crystal & space group & system & theory & remark & result \\
\hline
gaseous Rh(hfac) & - & name: (hexafluoroacetylacetonato)rhodium & ωB97M-V//ωB97X-D3(BJ) & spin-contaminated & Rh 4d weight in the excess-electron MO of the relaxed anion 86 %; Rh 5s weight in the excess-electron MO of the relaxed anion 11 %; RMS orbital radius of the additional electron in the relaxed negative ion 1.2 Å \\
Al & Fm$\bar{3}$m & substitutional Ge solute on the Al site at a coherent (111) twin boundary & r2SCAN (VASP) & not checked against measurements & segregation energy at the site closest to the fault plane (negative = bound) -0.070 eV \\
bond scission of adsorbed BHCl$_2$ that gives BCl$_2$* and H* on nickel (111) & - & - & RPBE//rev-vdW-DF2 & not checked against measurements & energy change of the surface reaction, each species adsorbed on its own -0.13 eV \\
formation of cyclo[CH$_2$CH$_2$CH$_2$CH$_2$CHCH]* and H* from cyclo[CH$_2$CH$_2$CH$_2$CH$_2$CH$_2$CH]* on the Si termination of tetragonal WSi$_2$(112) & - & - & harmonic transition-state theory on optB88-vdW//rev-vdW-DF2 & the same calculation in rev-vdW-DF2 missed its lab check on barriers & decadic logarithm of the forward rate coefficient in s⁻¹ at 200 °C -4.0; decadic logarithm of the forward rate coefficient in s⁻¹ at 300 °C -1.0; decadic logarithm of the forward rate coefficient in s⁻¹ at 400 °C 1.1; log10(k$_{rev}$/s⁻¹) at 300 °C, per site at unit coverages 0.9 \\
gas-phase ion-pair formation e⁻ + ZnEt(NCO) → Zn(NCO)⁻ + C2H5⁺ + e⁻ & - & - & ωB97M-V//ωB97X-D3(BJ) & not checked against measurements & thermochemical threshold at 0 K 8.81 eV \\
cleavage of the Si–Si bond in the Si cluster model SiH(SiH$_3$)(OH)-SiH$_3$ by aqueous F⁻ & - & 3 further explicit waters, etchant at 1 mol/L, associative path & PBE0-D3(BJ)/SMD//B3LYP-D4 & this method missed its lab check; the change with temperature is unreliable; rough, as its top isn't a saddle & log10 of the reaction rate per bond in 1/s from the Eyring equation at 80 °C with 1 M etchant 1.9 \\
the hcp Ru(0001) / about 5 Å of melt-quenched TaN / hcp Ru(0001) junction & - & the lowest in energy of 3 small samples, listed from the bottom up, close-packed rows parallel & LAK + Landauer transport & the same calculation in r2SCAN missed its lab check on sharp joins of pure metals; a learned potential made the glass & area-normalized resistance 2.77 fΩ m²; mean reflection coefficient for electrons 82.5 %; Landauer–Büttiker conductance per unit area 0.2977 ×10¹⁵ S/m² \\
gas-phase reaction AlH2(Me-amd) → AlH + HMe-amd & - & HMe-amd: N,N'-dimethylacetamidine, Me-amd: N,N'-dimethylacetamidinate & RPBE//PBE0-D3(BJ) & the same calculation in ωB97M-V missed its lab check on main-group barriers; the saddle lies below the separated products; a bond opens before this saddle, over an unknown barrier & ΔH‡(298 K), single step 233.2 kJ mol⁻¹ \\
amorphous indium zinc oxide with an atomic In:Zn ratio of 2:1 & - & O atom (neighbours Zn at 1.99 Å (which has 4 O), In at 2.10 Å (5 O), In at 2.15 Å (5 O)), defect-free, quenched sample 1 & DFT-r2SCAN & not checked against measurements; a learned potential made the glass & O 1s BE shift (initial state only) vs. mean O BE of the defect-free film 0.07 eV \\
CO(ads) on δ-Ni$_2$Si(100), Ni termination, axes chosen so that b < a < c & - & 1.05 nm² cell & rev-vdW-DF2 & not checked against measurements & integral adsorption energy per adsorbate at 11.5 nm⁻² (negative if bound) -1.14 eV \\
O-vacancy defect in a-In-Ga-Zn-O of metal composition In:Ga:Zn = 2:3:1 (atomic) & - & - & HISS & a learned potential made the glass; not checked against measurements; some of its traps are shallow in r2SCAN, and may ionise in a larger cell & standard deviation of the ε(+2/0) transition level across defect sites 0.43 eV; SD of the (+2/0) CTL over sites, with any downhill hop taken in both charge states 0.36 eV; standard deviation among sites of the +2/0 charge transition level, both charge states confined to one site 0.42 eV \\
ZrO$_2$ in the polar orthorhombic Pca2_1 phase & - & (101) film at -3% biaxial strain & DFT-r2SCAN & not checked against measurements & mean static dielectric constant at fixed strain 24.5; clamped out-of-plane dielectric constant of the film (static) 26.6; ⟨ε$_∞$⟩ 5.05; κ along the long axis a (static, fixed strain) 21.2; ε$_{22}$^S (static) 23.9; ε$_c$ at fixed strain (static, polar axis) 28.4 \\
elementary step PtF$_4$* → PtF$_3$* + F* on the Si-terminated (011) surface of PtSi (axes b < a < c) & - & - & rev-vdW-DF2 & this method missed its lab check; further bonds break past the saddle & transition-state energy relative to the adsorbed reactant 0.06 eV \\
a free-standing (100) film of 6 cation layers cut from β (C2/m) Ga2O3 & - & indexed on a 12.2 × 3.0 × 5.8 Å cell, at -2% biaxial strain, bare & r2SCAN+rVV10 & this method missed its lab check & interlayer relaxation between cation layers 1 and 2 relative to the bulk (numbered from the surface, averaged over both faces) -0.3 %; interlayer relaxation between cation layers 2 and 3 relative to the bulk (numbered from the surface, averaged over both faces) -0.8 %; interlayer relaxation between cation layers 3 and 4 relative to the bulk (numbered from the surface, averaged over both faces) -0.1 % \\
otherwise bromine-covered silicon (001)-(2×1) surface & - & reaction Si2H6(g) → Si2H5* + H* (dissociative adsorption) at the two atoms of one dimer (bare Si and bare Si), 2.36 nm² cell & r2SCAN+rVV10 & not checked against measurements & reactant adsorption energy (negative if bound) -0.60 eV; product energy referenced to the separated reactants -2.45 eV \\
an extra Sr atom in organosilicate glass (SiCOH) with two methyl groups to three Si & - & charge +2, mean over cells & PBEsol on r2SCAN geometries & not checked against measurements; the glass is a bond-switching model & ΔE‡ for 10 Å migration from the lowest-energy site 1.57 eV \\
the gas-phase dissociative ionization e⁻ + TeH(NEtMe) → Te(NEtMe)⁺ + H + 2 e⁻ & - & - & ωB97M-V//ωB97X-D3(BJ) & not checked against measurements; a ground state's spin is unsure; spin-contaminated & thermochemical threshold at 0 K 9.92 eV \\
Si0.5Ge0.5(100)-(2×1), with one Cl on each dimer atom & - & etch step (*Ge)(*Si)GeCl2 + HCl(g) → (*Si)GeCl3 + *GeH (HCl breaking the Ge-Ge back bond; once the site has reacted with 1 Cl2), at the Ge that starts bonded to Cl at 2.18, Cl at 2.27, Si at 2.44 and Ge at 2.52 Å, whose 2.52 Å bond breaks, 1.22 nm² cell & HSE06-D3(BJ)//r2SCAN+rVV10 & includes the strain of a crowded layer; its k-points omit Γ, so the gap may be too wide; one random arrangement of the alloy & calculated initial thin-slab band gap including surface states 1.84 eV; highest occupied level of the slab relative to the vacuum level before reaction -6.57 eV; LUMO level of the slab before the etch step (E$_{vac}$ = 0) -4.72 eV; calculated electronic band gap of the thin slab in the transition structure, with surface states included 0.89 eV; calculated electronic gap of the thin slab model with surface-bound products, counting surface states 2.06 eV \\
aqueous [SnCl$_2$(OH)$_2$]²⁻ ion & - & seesaw, singlet & ωB97M-V/SMD//B3LYP-D4 with no outer waters & - & q$_{IAO}$(Sn) 0.86 e; average IAO charge per Cl ligand -0.76 e; mean partial charge per coordinated hydroxide in the intrinsic atomic orbital basis -0.67 e; intrinsic atomic orbital (IAO) charge of the most positive hydrogen 0.359 e \\
amorphous phase of In-Ga-Zn-O with 1:4:1 cation stoichiometry & - & Ga atom (neighbours O at 1.85, 1.85, 1.89 and 1.89 Å; nearest metal Ga at 2.98 Å; 2.15 Å from the defect) at an O vacancy (charge +2; the missing O was bonded to 1 In and 2 Ga; nearest metals Ga at 1.7 Å, Ga at 2.1 Å, In at 2.8 Å, Zn at 3.0 Å and Ga at 3.4 Å) & DFT-r2SCAN & such values missed their lab check; a learned potential made the glass; the sign means little, as η is near 1 & gallium-71 quadrupolar coupling C_Q 22.3 MHz; asymmetry η$_Q$ of the quadrupole coupling tensor 0.93 \\
the aqueous equilibrium [ZrF4(H2O)4] + F⁻ ⇌ [ZrF5(H2O)]⁻ + 3 H2O & - & - & r2SCAN-D4/SMD//B3LYP-D4 with no outer waters & the same calculation in ωB97M-V/SMD missed its lab check; the method's mean absolute error on like measurements is 8.8 log units & log10 of the stability constant at 25 °C 22.8 \\
Ag substituting for Al at the Σ5 (310)[001] symmetric tilt grain boundary in CsCl-type NiAl & - & one solute atom per 0.78 nm² & DFT-PBEsol & not checked against measurements & change in ideal work of separation per segregant atom, Rice-Wang thermodynamic model, segregant remaining at its as-fractured site (negative if embrittling) 0.20 eV \\
an adlayer of CO on Mo(321) & - & 1.11 nm² cell & optB88-vdW//rev-vdW-DF2 & - & integral adsorption energy per adsorbate at 0.9 nm⁻² (negative if bound) -2.12 eV; integral adsorption energy per adsorbate at 5.4 nm⁻² (negative if bound) -2.09 eV; integral adsorption energy per adsorbate at 7.2 nm⁻² (negative if bound) -1.96 eV; integral adsorption energy per adsorbate at 9.0 nm⁻² (negative if bound) -1.88 eV; integral adsorption energy per adsorbate at 10.8 nm⁻² (negative if bound) -1.78 eV; integral adsorption energy per adsorbate at 14.4 nm⁻² (negative if bound) -1.60 eV \\
HfF$_4$ (100) surface & - & reaction HfCl2* + F* + SiCl4(g) → HfCl3* + SiFCl3(g) at a top Hf atom (originally bonded to 6 F), 1.52 nm² cell & RPBE//r2SCAN+rVV10 & not checked against measurements; a state may be metastable & reaction energy ΔE for taking up the ligand 0.34 eV \\
polar orthorhombic (Pca21) ZrO$_2$ with Gd on 6.25% of the cation sites and compensating vacancies on 1.56% of the O sites & - & (001) film at 0% biaxial strain, one quasi-random Zr30Gd2O63 cell, uniform polarization reversal through the tetragonal structure & DFT-r2SCAN & the same calculation in r2SCAN+rVV10 missed its lab check; real films switch at far lower fields & ideal coercive field from the steepest point of the switching energy profile, forward 5.9 MV/cm; homogeneous-switching coercive field from the path's steepest slope, backward 4.2 MV/cm \\
gaseous Al(acac)I2 & - & acac: acetylacetonate & PBE0-D3(BJ) & - & Al-L bond length (L = O donor atom, central Al) 1.801 Å; Al-L bond length (L = I donor atom, central Al) 2.486 Å; IAO charge on the central Al 0.86 e; Q$_{Bader}$(Al), central atom 2.39 e \\
Si–O bond cleavage by aqueous HF$_2$⁻ in the low-k organosilicate cluster model Si(CH$_3$)(OH)$_2$-OSiH$_3$ & - & 3 further explicit waters, etchant at 1 mol/L, associative path & r2SCAN-D4/SMD//B3LYP-D4 & this method missed its lab check; the change with temperature is unreliable & log10 of the reaction rate per bond in 1/s from the Eyring equation at 80 °C with 1 M etchant 4.1 \\
wurtzite Al$_{0.83}$Sc$_{0.17}$N with 4.17% Gd on the cation sublattice & - & stress-free, one quasi-random Al38Sc8Gd2N48 cell & DFT-PBEsol & the same calculation in r2SCAN+rVV10 missed its lab check & basal-plane high-frequency permittivity ε$_∞$,11, 3 ∥ c 5.19; ε$_∞$ parallel to c 5.39 \\
one W atom on free-standing pristine monolayer 1H-WSe2, at 4% biaxial tension & - & - & HSE06+rVV10 on r2SCAN+rVV10 geometries & the same calculation in r2SCAN+rVV10 missed its lab check; the top is a crossing of two electronic states & saddle-point energy for passing through, measured from the free-atom limit -1.36 eV \\
amorphous SiO2 with 4.1 OH per nm² & - & reaction O-H* + HfCp(NMe2)3 → O-Hf(C5H5)(NMe2)2* + HNMe2 (HfCp(NMe2)3 = (cyclopentadienyl)tris(dimethylamido)hafnium) at a full inhibitor layer of butanoic acid (bound by nPrCOOH + OH* → C4H7O2* + H2O; 3.4 per nm²), less one molecule per cell,, 1.45 nm² cell, gas at 10 Pa & transition-state theory on HSE06-D3(BJ)//r2SCAN+rVV10 & not checked against measurements; from a constrained structure, not a true saddle; one patch of a glass that a learned potential made; the separated products may be too high; the slab has a lower form; with estimated vibrations & log10 of the site-normalized net reaction rate in s⁻¹ at 150 °C, with competing channels neglected 4.1; log10 of the site-normalized net reaction rate in s⁻¹ at 250 °C, with competing channels neglected 4.1; log10 of the site-normalized net reaction rate in s⁻¹ at 350 °C, with competing channels neglected 4.0 \\
Cu$_2$O(100) slab with 5.6 bridge-bonded OH per nm² (native Cu oxide model) & - & H2 adsorbed, 1.43 nm² cell & transition-state theory on r2SCAN+rVV10 & not checked against measurements & log10 of the frequency factor for molecular desorption in s⁻¹ at 250 °C 12.2; common logarithm of k$_{des}$ in s⁻¹ for the molecularly adsorbed species leaving intact at 150 °C 12.2; common logarithm of k$_{des}$ in s⁻¹ for the molecularly adsorbed species leaving intact at 250 °C 12.3; common logarithm of k$_{des}$ in s⁻¹ for the molecularly adsorbed species leaving intact at 350 °C 12.2; common logarithm of k$_{des}$ in s⁻¹ for the molecularly adsorbed species leaving intact at 450 °C 12.2 \\
amorphous InGaZnO4 (cooled at 3 K/ps) & - & Ga atom (bonded to 5 O; 3.67 Å from the defect) at an O vacancy (charge 0; the missing O was bonded to 1 In, 1 Ga and 1 Zn; nearest metals Ga at 1.5 Å, Zn at 1.8 Å, In at 1.8 Å, In at 3.4 Å and Zn at 3.4 Å) & DFT-r2SCAN & such values missed their lab check; a learned potential made the glass & gallium-71 quadrupolar coupling C_Q -12.4 MHz; asymmetry η$_Q$ of the quadrupole coupling tensor 0.43 \\